Computed values

compound & space group & functional & result \\
\hline
ZrV4Mn5 & P4/mmm & r²SCAN & n(Zr 4d) per atom summed over filled states 3.3; barycentre of the filled part of the Zr 4d band referenced to the Fermi energy -1.80 eV; n(V 3d) per atom summed over filled states 3.9; barycentre of the filled part of the V 3d band referenced to the Fermi energy -1.80 eV; n(Mn 3d) per atom summed over filled states 5.7; barycentre of the filled part of the Mn 3d band referenced to the Fermi energy -2.48 eV \\
Y2Fe3Sn5 & C2/m & r²SCAN & n(Y 4d) per atom summed over filled states 2.2; barycentre of the filled part of the Y 4d band referenced to the Fermi energy -2.44 eV; n(Fe 3d) per atom summed over filled states 6.9; barycentre of the filled part of the Fe 3d band referenced to the Fermi energy -2.47 eV; n(Sn 5s) per atom summed over filled states 1.4; barycentre of the filled part of the Sn 5s band referenced to the Fermi energy -7.89 eV \\
Ba$_{3}$TiNb$_{4}$O$_{15}$ & Pc, monoclinic & r²SCAN & n(Ba 5p) per atom summed over filled states 5.9; occupied Ba 5p band center relative to the valence band maximum -10.60 eV; n(Ti 3d) per atom summed over filled states 2.0; occupied Ti 3d band center relative to the valence band maximum -2.78 eV; n(Nb 4d) per atom summed over filled states 2.5; occupied Nb 4d band center relative to the valence band maximum -3.76 eV \\
CsZnAmTe3 & Cmcm & r2SCAN+rVV10 & n(Cs 5p) per atom summed over filled states 6.0; barycentre of the filled part of the Cs 5p band referenced to the Fermi energy -8.69 eV; n(Zn 3d) per atom summed over filled states 10; barycentre of the filled part of the Zn 3d band referenced to the Fermi energy -7.08 eV; n(Am 6d) per atom summed over filled states 2.1; n(Am 5f) per atom summed over filled states 6.6 \\
Sr$_{4}$AlNbO$_{8}$ & P2$_{1}$/c, monoclinic & r²SCAN & n(Al 3p) per atom summed over filled states 0.7; occupied Al 3p band center relative to the valence band maximum -2.22 eV; n(Nb 4d) per atom summed over filled states 2.6; occupied Nb 4d band center relative to the valence band maximum -3.52 eV; n(O 2p) per atom summed over filled states 5.2; occupied O 2p band center relative to the valence band maximum -1.63 eV \\
sodium nickel trifluoride (NaNiF$_{3}$) & Pnma, orthorhombic & r2SCAN+U & n(Ni 3d) per atom summed over filled states 8.1; occupied Ni 3d band center relative to the valence band maximum -1.58 eV; n(F 2p) per atom summed over filled states 5.8; occupied F 2p band center relative to the valence band maximum -2.85 eV \\
LaYScZn & P4mm, tetragonal & r²SCAN & n(La 5d) per atom summed over filled states 2.7; barycentre of the filled part of the La 5d band referenced to the Fermi energy -0.97 eV; n(La 4f) per atom summed over filled states 0.1; barycentre of the filled part of the La 4f band referenced to the Fermi energy -0.55 eV; n(Y 4d) per atom summed over filled states 2.2; barycentre of the filled part of the Y 4d band referenced to the Fermi energy -1.27 eV \\
La$_{4}$YN$_{4}$ & C2/m, monoclinic & r²SCAN & n(N 2p) per atom summed over filled states 4.0; barycentre of the filled part of the N 2p band referenced to the Fermi energy -2.94 eV \\
Rb$_{2}$Cd$_{3}$ScF$_{12}$ & R-3m, rhombohedral & r²SCAN & n(Rb 4p) per atom summed over filled states 6.0; barycentre of the filled part of the Rb 4p band referenced to the Fermi energy -8.06 eV; n(Cd 4d) per atom summed over filled states 9.9; barycentre of the filled part of the Cd 4d band referenced to the Fermi energy -5.02 eV; n(Sc 3d) per atom summed over filled states 1.0; barycentre of the filled part of the Sc 3d band referenced to the Fermi energy -2.29 eV \\
LaNiIn$_{4}$ & Cmcm, orthorhombic & r²SCAN & n(La 5d) per atom summed over filled states 2.3; barycentre of the filled part of the La 5d band referenced to the Fermi energy -2.31 eV; n(La 4f) per atom summed over filled states 0.2; barycentre of the filled part of the La 4f band referenced to the Fermi energy -1.30 eV; n(Ni 3d) per atom summed over filled states 8.9; barycentre of the filled part of the Ni 3d band referenced to the Fermi energy -1.84 eV \\
BaPdIn$_{5}$ & P4/mmm, tetragonal & r²SCAN & n(In 5p) per atom summed over filled states 2.0; barycentre of the filled part of the In 5p band referenced to the Fermi energy -2.66 eV \\
Y$_{3}$Ni$_{4}$B$_{4}$C$_{3}$ & I4/mmm, tetragonal & r²SCAN & n(C 2p) per atom summed over filled states 3.3; barycentre of the filled part of the C 2p band referenced to the Fermi energy -3.51 eV \\